Crystal & System & Functional & Remark & Nearest-neighbour distance from the molecule's Si to surface Cl [Å] \\
\hline
Cl-passivated Si(100)-2×1 with each dimer atom bonded to one Cl & methylsilane adsorbed, 1.18 nm² supercell & r2SCAN+rVV10 & - & 3.71 \\
Si0.5Ge0.5(100)-(2×1) slab with one Cl adsorbed on each atom of the surface dimers & SiHCl3 adsorbed, 1.22 nm² supercell & r2SCAN+rVV10 & one random arrangement of the alloy & 3.69 \\